At the rev-vdW-DF2//r2SCAN+rVV10 level, the reaction [CH3O3S]* + HfCp(NMe2)3 → NMe2* + [CH3O3S]Hf(C5H5)(NMe2)2 (HfCp(NMe2)3 = (cyclopentadienyl)tris(dimethylamido)hafnium) at a full inhibitor layer of methanesulfonic acid (bound by MeSO3H + OH* → CH3SO3* + H2O; 3.4 per nm²), less one molecule per cell, on amorphous SiO2 with 4.1 OH per nm² (1.45 nm² cell) (remark: not checked against measurements; one patch of a glass that a learned potential made; the slab has a lower form) shows an ETS relative to the separated reactants of 0.12 eV, a reaction barrier from the adsorbed state of 0.81 eV, an energy of the adsorbed products relative to the separated reactants of -1.13 eV and a ΔEr for non-interacting reactants going to non-interacting products of -0.68 eV. At the HSE06-D3(BJ)//r2SCAN+rVV10 level, the reaction [C5H7O2]* + Ru(EtCp)(NC4H4) → EtCp* + [C5H7O2]Ru(NC4H4) (Ru(EtCp)(NC4H4) = (ethylcyclopentadienyl)(pyrrolyl)ruthenium) at a full inhibitor layer of acetylacetone (enol) (bound by Hacac + NH2* → C5H7O2* + NH3; 3.4 per nm²) on NH2/NH-terminated amorphous Si3N4 (4.3 NH2/nm², 4.3 NH/nm²) (surface cell area 1.16 nm²) (remark: not checked against measurements; from a constrained structure, not a true saddle; its edge-sharing tetrahedra may be unusually reactive; one patch of a glass that a learned potential made; the slab has a lower form) shows an ETS relative to the separated reactants of 7.18 eV and a reaction barrier from the adsorbed state of 7.92 eV. According to optB88-vdW//r2SCAN+rVV10, the reaction [C4H7O]* + Hf(MeCp)2Me(OMe) → Me* + [C4H7O]Hf(MeCp)2(OMe)* (Hf(MeCp)2Me(OMe) = methoxo(methyl)bis(methylcyclopentadienyl)hafnium) at a full inhibitor layer of butanal (bound by butanal → C4H7O* + ½ H2; 4.0 per nm²) on pristine W(110) (surface cell area 1.48 nm²) (remark: not checked against measurements; from a constrained structure, not a true saddle) has an ETS relative to the separated reactants of 1.81 eV and a reaction barrier from the adsorbed state of 2.76 eV. At the rev-vdW-DF2//r2SCAN+rVV10 level, the reaction Ru(tmm)(CO)3 → Ru(tmm)(CO)3* (between the inhibitors; Ru(tmm)(CO)3 = tricarbonyl(trimethylenemethane)ruthenium) at a full inhibitor layer of butylamine (bound by BuNH2 → C4H10N* + ½ H2; 2.5 per nm²) on bare Ru(0001) (1.57 nm² cell) (remark: not checked against measurements; the inhibitors move aside, over an unknown barrier; the top may be a constrained point on the way into the layer) shows an ETS relative to the separated reactants of 0.69 eV and a reaction barrier from the adsorbed state of 1.22 eV. At the r2SCAN+rVV10 level, the reaction MoCl5 → MoCl4* + Cl* at a full inhibitor layer of trichloro(propyl)silane (bound by Si(nPr)Cl3 + H* → SiC3H7Cl2* + HCl; 2.7 per nm²), less one molecule per cell, on amorphous Al2O3 with 7.2 OH per nm² (1.11 nm² cell) (remark: not checked against measurements; one patch of a glass that a learned potential made; the slab has a lower form) shows an ETS relative to the separated reactants of -0.18 eV, a reaction barrier from the adsorbed state of 1.20 eV, an increase in TS energy caused by the inhibitor, relative to the uninhibited surface, each at its best site of 1.58 eV and an energy of the adsorbed products relative to the separated reactants of -0.62 eV.